DFT results

When LaHgO6I (space group P312) is calculated with MACE-MPA-0 (machine-learned potential), the formation energy is -1.40 eV per atom. When PbSnSSe (space group Pmm2) is calculated with DFT (r2SCAN), the formation energy is -0.53 eV per atom. We ran DFT-PBEsol on Ga4AlN2As3 (space group R3m) and found that its formation energy is -0.20 eV per atom. We ran WC on Al4P3N (space group P-43m) and found that its formation energy is -0.65 eV per atom. When SrCd2Bi2 (space group P-3m1) is calculated with DFT-PBEsol, the formation energy is -0.38 eV per atom. We ran optB88-vdW on Cu2IrHg (space group P4/mmm) (remark: doubtful: it includes the strain energy of another functional's geometry) and found that its formation energy is 0.10 eV per atom. We ran SCAN on TaMoCo6 (space group P-6m2) (remark: doubtful: it includes the strain energy of another functional's geometry) and found that its formation energy is 0.00 eV per atom. We ran DFT-PBEsol on InGa2As3 (space group Pmm2) and found that its formation energy is -0.26 eV per atom.